Task: estimate the PBEsol result for polar orthorhombic (Pca21) ZrO₂ with La on 12.5% of the cation sites and W on 6.25% of the cation sites (stress-free, one quasi-random Zr26La4W2O64 cell, uniform polarization reversal with oxygen crossing the cation planes, through Pbcm) (remark: the same calculation in r2SCAN+rVV10 missed its lab check; real films switch at far lower fields).
Answer: forward-switching intrinsic Ec, from the steepest gradient of the energy–polarization path 15.1 MV/cm and intrinsic coercive field for backward switching, from the steepest slope of the energy path 18.4 MV/cm

Q: What does r²SCAN+rVV10 give for polar orthorhombic (Pca21) Hf₀.₅Zr₀.₅O₂ with Si on 3.12% of the cation sites and Ce on 3.12% of the cation sites (stress-free, one quasi-random Hf15Zr15SiCeO64 cell, uniform polarization reversal through the tetragonal structure) (remark: this method missed its lab check; the tetragonal structure is distorted; real films switch at far lower fields)?
A: The forward-switching intrinsic Ec, from the steepest gradient of the energy–polarization path is 10.9 MV/cm and the intrinsic coercive field for backward switching, from the steepest slope of the energy path is 9.0 MV/cm.

Q: What does r2SCAN give for wurtzite-type AlN with zinc substituted on 16.7% and silicon on 16.7% of the cation sites ((0001) film at +1% biaxial strain, one quasi-random Al32Zn8Si8N48 cell, uniform polarization reversal through the layered hexagonal structure) (remark: the same calculation in r2SCAN+rVV10 missed its lab check; real films switch at far lower fields)?
A: The forward-switching intrinsic Ec, from the steepest gradient of the energy–polarization path is 38.5 MV/cm and the intrinsic coercive field for backward switching, from the steepest slope of the energy path is 38.5 MV/cm.

Q: What does r2SCAN give for polar orthorhombic (Pca21) Hf₀.₅Zr₀.₅O₂ with Sr on 6.25% of the cation sites and compensating vacancies on 3.12% of the O sites ((111) film at 0% biaxial strain, one quasi-random Hf15Zr15Sr2O62 cell, uniform polarization reversal with the polar and spacer layers swapping roles) (remark: the same calculation in r2SCAN+rVV10 missed its lab check; real films switch at far lower fields)?
A: The forward-switching intrinsic Ec, from the steepest gradient of the energy–polarization path is 5.8 MV/cm and the intrinsic coercive field for backward switching, from the steepest slope of the energy path is 2.1 MV/cm.

Q: What does LDA give for polar orthorhombic (Pca21) HfO₂ with Y on 6.25% of the cation sites and Ta on 6.25% of the cation sites ((001) film at 0% biaxial strain, one quasi-random Hf28Y2Ta2O64 cell, uniform polarization reversal through the tetragonal structure) (remark: the same calculation in r2SCAN+rVV10 missed its lab check; real films switch at far lower fields)?
A: The forward-switching intrinsic Ec, from the steepest gradient of the energy–polarization path is 15.7 MV/cm and the intrinsic coercive field for backward switching, from the steepest slope of the energy path is 16.3 MV/cm.

Task: estimate the r²SCAN+rVV10 result for wurtzite AlN with Y on 8.33% of the cation sites ((0001) film at -1% biaxial strain, one quasi-random Al44Y4N48 cell, uniform polarization reversal through the layered hexagonal structure) (remark: this method missed its lab check; real films switch at far lower fields).
Answer: forward-switching intrinsic Ec, from the steepest gradient of the energy–polarization path 39.6 MV/cm and intrinsic coercive field for backward switching, from the steepest slope of the energy path 39.5 MV/cm

Q: What does r2SCAN give for polar orthorhombic (Pca21) HfO₂ with Mg on 3.12% of the cation sites and Mo on 3.12% of the cation sites (stress-free, one quasi-random Hf30MgMoO64 cell, uniform polarization reversal with the polar and spacer layers swapping roles) (remark: the same calculation in r2SCAN+rVV10 missed its lab check; another path to the same state is lower; real films switch at far lower fields)?
A: The forward-switching intrinsic Ec, from the steepest gradient of the energy–polarization path is 17.9 MV/cm and the intrinsic coercive field for backward switching, from the steepest slope of the energy path is 17.6 MV/cm.